{"compound": "C3Nb2Ta4", "space_group": "P3m1", "method": "DFT-PBEsol", "volume per atom [Å³/atom]": 13.7}
{"compound": "Be2CuGaTe4", "space_group": "I-42m", "method": "SevenNet-l3i5 (machine-learned potential)", "C44 [GPa]": 30.06, "Poisson's ratio νH in the Hill approximation": 0.288, "polycrystalline P-wave velocity [km s⁻¹]": 3.788, "transverse sound velocity vt of the polycrystalline aggregate [km s⁻¹]": 2.068, "ΘD (elastic) [K]": 232.8}
{"compound": "In3S4", "space_group": "Fd-3m", "method": "TASK", "average DOS within approximately ±0.4 eV of the Fermi level [states/eV per atom]": 0.335}
{"compound": "Au6GeRb2Sn", "space_group": "R3m", "method": "SevenNet-0 (machine-learned potential)", "volume per atom [Å³/atom]": 27.6}
{"compound": "AlCo2Mo", "space_group": "Fm-3m", "system": "magnetic moments in a 90° spiral", "method": "DFT (LDA)", "average DOS within approximately ±0.4 eV of the Fermi level [states/eV per atom]": 1.248, "largest local magnetic moment (spin contribution) [μB]": 0.656}
{"compound": "CoMnZn2", "space_group": "I4/mmm", "system": "at p = 9 GPa", "method": "mBEEF", "net magnetization [Bohr magnetons per atom]": 1.20}
{"compound": "GeNi6Si", "space_group": "P4/mmm", "system": "uniaxially strained by +1% along [100]", "method": "DFT-r2SCAN", "strain-induced change in total energy [meV atom⁻¹]": 0.698, "uniaxial stress (tension positive) [GPa]": 2.262}
{"compound": "S2SeSn5Te2", "space_group": "I4mm", "method": "mTASK", "conduction-band effective mass [mₑ]": 0.18}
{"compound": "Ag2O4Sc", "space_group": "I41/a", "system": "uniaxially strained by +1.5% along [001]", "method": "v2-sregTM", "remark": "doubtful: the average over energy may be far from the value at the Fermi level itself, and can even change the other way", "average DOS within approximately ±0.4 eV of the Fermi level [states/eV per atom]": 0.516}
{"compound": "Bi2GaHf4Zr2", "space_group": "Amm2", "method": "DFT-r2SCAN", "E_f [eV/atom]": -0.43}
{"compound": "HgNi2Ta", "space_group": "P4/mmm", "method": "HSEsol", "theoretical VBM–CBM gap [eV]": 0.00}
{"compound": "S4SiZr", "space_group": "I41/a", "method": "DFT-HSE06", "theoretical VBM–CBM gap [eV]": 1.44}
{"compound": "GeHf3Nb3Si2", "space_group": "P-62m", "system": "constrained to the Zr3Hf3GeSi2 lattice", "method": "LAK", "average DOS within approximately ±0.2 eV of the Fermi level [states/eV per atom]": 0.432}
{"compound": "NaO12Pb4Ta3", "space_group": "Im-3m", "method": "vdW-DF2", "remark": "doubtful: it includes the strain energy of another functional's geometry", "E_f [eV/atom]": -2.35}
{"compound": "Al6AsN2P3", "space_group": "Cm", "method": "PET-OMat-S (machine-learned potential)", "remark": "without LO-TO splitting", "highest Γ-point phonon frequency [cm⁻¹]": 571}
{"compound": "AsBi2Ga2In2Sb", "space_group": "C2", "method": "DFT-PBEsol", "average DOS within approximately ±0.2 eV of the Fermi level [states/eV per atom]": 0.056}